Calculated properties

We ran hybrid DFT (HSE06) on CsOsF6 (cesium hexafluoroosmate(V)) [R-3m] and found that its calculated band gap is 3.61 eV.